First-principles data

When Li18Ta17ReO36 in Cm is calculated with r²SCAN, the modulus of elasticity in shear is 112 GPa and the Young's modulus of elasticity is 276 GPa. When BLa2Pt4 in P2_1/m, #11 is calculated with GGA-PBEsol, the modulus of elasticity in shear is 29 GPa and the Young's modulus of elasticity is 80 GPa. When Al31GaN32 in P-43m, #215 is calculated with r²SCAN, the modulus of elasticity in shear is 131 GPa and the Young's modulus of elasticity is 326 GPa. When F7KO4Re2 in P2/c, #13 is calculated with r2SCAN+rVV10, the modulus of elasticity in shear is 15 GPa and the Young's modulus of elasticity is 36 GPa. When ReSiTi in P-62m, #189 is calculated with r²SCAN, the modulus of elasticity in shear is 143 GPa and the Young's modulus of elasticity is 357 GPa. We ran r2SCAN+rVV10 on Cd2S3Zn in Imm2, #44 and found that its modulus of elasticity in shear is 21 GPa and its Young's modulus of elasticity is 57 GPa. When AlN16Ti15 in Im-3m, #229 is calculated with r²SCAN, the modulus of elasticity in shear is 203 GPa and the Young's modulus of elasticity is 495 GPa. We ran r²SCAN on Fe3Co7 in P4/mmm and found that its modulus of elasticity in shear is 113 GPa and its Young's modulus of elasticity is 285 GPa. When IrSeSn in P2_1/c, #14 is calculated with r2SCAN+rVV10, the modulus of elasticity in shear is 82 GPa and the Young's modulus of elasticity is 204 GPa. When CdLi2O4Ti in I-42m, #121 is calculated with r²SCAN, the modulus of elasticity in shear is 30 GPa and the Young's modulus of elasticity is 79 GPa. When Ti2Be2Ga in P4/mbm is calculated with r²SCAN, the modulus of elasticity in shear is 110 GPa and the Young's modulus of elasticity is 258 GPa. We ran r²SCAN on Ni2ScSn2Zr in R3m, #160 and found that its modulus of elasticity in shear is 59 GPa and its Young's modulus of elasticity is 151 GPa. When N36RhW18Zn17 in C2/m, #12 is calculated with r²SCAN, the modulus of elasticity in shear is 112 GPa and the Young's modulus of elasticity is 297 GPa. We ran r2SCAN+rVV10 on Ba3ZnON2 in P4/mmm and found that its modulus of elasticity in shear is 31 GPa and its Young's modulus of elasticity is 80 GPa. We ran r²SCAN on CrFe2B4 in Immm and found that its modulus of elasticity in shear is 191 GPa and its Young's modulus of elasticity is 456 GPa. We ran r2SCAN+rVV10 on Ba3LiPb3 in C2/m, #12 and found that its modulus of elasticity in shear is 17 GPa and its Young's modulus of elasticity is 42 GPa. We ran r2SCAN+rVV10 on OSc3Tl in Pm-3m, #221 and found that its modulus of elasticity in shear is 71 GPa and its Young's modulus of elasticity is 176 GPa. When BPt3 in P6_322, #182 is calculated with r²SCAN, the modulus of elasticity in shear is 33 GPa and the Young's modulus of elasticity is 95 GPa. We ran r2SCAN+U on NaPr2MnTi2O9 in P1 and found that its modulus of elasticity in shear is 80 GPa and its Young's modulus of elasticity is 205 GPa. We ran r²SCAN on CCr3Ge in Cmcm, #63 and found that its modulus of elasticity in shear is 95 GPa and its Young's modulus of elasticity is 232 GPa. When Sc3S4 in I4/mmm is calculated with r2SCAN+rVV10, the modulus of elasticity in shear is 62 GPa and the Young's modulus of elasticity is 152 GPa. We ran r²SCAN on AuTi5N4 in R-3m and found that its modulus of elasticity in shear is 125 GPa and its Young's modulus of elasticity is 319 GPa. We ran r²SCAN on AgP2 in P21/c and found that its modulus of elasticity in shear is 29 GPa and its Young's modulus of elasticity is 78 GPa. We ran r²SCAN on AgW31 in Fm-3m, #225 and found that its modulus of elasticity in shear is 152 GPa and its Young's modulus of elasticity is 393 GPa.